crystal	space group	method	highest phonon frequency [cm-1]	mean phonon frequency [cm-1]	Debye temperature of the mean phonon frequency [K]	widest phonon gap [cm-1]	zero point energy [meV/atom]	isochoric specific heat at 298 K [J/(g K)]	observed
AlB2-type NbB₂	P6/mmm	r2SCAN	813	473	907	183	87.9	0.425	Debye temperature = 617 K (calorimetric, low-temperature heat capacity)